DFT results

RPBE predicts that H diffusion along the Cu Σ5(001) twist GB (fcc) (remark: the same calculation in r2SCAN missed its lab check) has a segregation energy from its most stable site in bulk Cu (negative if bound) of -0.15 eV.